Calculated properties

Ti4Nb7Mo in I4/mmm; SevenNet-l3i5 (machine-learned potential); min. optical phonon freq. at Γ (imag. as negative): 60.61 cm⁻¹
ordered Mg0.75Hg0.25Se0.5Te0.5 in P3m1; PET-OMat-S (machine-learned potential); min. optical phonon freq. at Γ (imag. as negative): 21.87 cm⁻¹
Mg2NbIn in P4/mmm; SOGGA11; min. optical phonon freq. at Γ (imag. as negative): 133.6 cm⁻¹
Gd3AlC in Pm-3m, ε_biax = -3.6% in the (001) plane; HSEsol; min. optical phonon freq. at Γ (imag. as negative): -257.7 cm⁻¹